We ran r2SCAN+rVV10 on initially clean Si(100)-p(2×2) with buckled dimers after adsorption of 6.8 F atoms per nm² (1.18 nm² cell) (remark: from a provisional projection) and found that its mean F-Si ICOHP for added F bonded to 1 Si is -8.17 eV and its mean fluorine–silicon bond order (ICOBI) for added fluorine bound to 1 Si is 0.67.